Computed values

## corundum (aluminum oxide), carbon–gallium defect pair (C_{O}–Ga_{Al}), charge +1, spin 1/2, about C1 symmetry, nucleus: Al with 5 O at 1.87 to 2.01 Å and 1 C at 1.94 Å, 1.94 Å from the atom with the most spin
DD-PBE0 on HSE06 geometries results
remark: this charge is never the stable one
²⁷Al quadrupolar coupling constant: -12.6 MHz
∫(ρ↑ − ρ↓) dV over the atom's Voronoi cell: 0.000 electrons